First-principles data

According to r²SCAN, AsTeCl (C2/m, #12) has a principal EFG component Vzz at Cl of -5.94 10²¹ V/m², a Cl quadrupolar asymmetry parameter ηQ of 0.41, a NQR frequency ν(³⁵Cl) of 6.03 MHz and a ³⁵Cl quadrupolar coupling constant CQ of 11.73 MHz.